Calculations on epsilon-TiH2 (I4/mmm) (at 12 GPa) with PET-OMAD-S (machine-learned potential) yield a stiffness matrix element C44 of 31.33 GPa, a Poisson's ratio from the Hill-averaged bulk and shear moduli of 0.411, a longitudinal sound speed in the polycrystalline material of 7.270 km s⁻¹, an aggregate shear-wave velocity VS of 2.819 km s⁻¹ and a Debye temperature from elastic wave velocities of 511.0 K.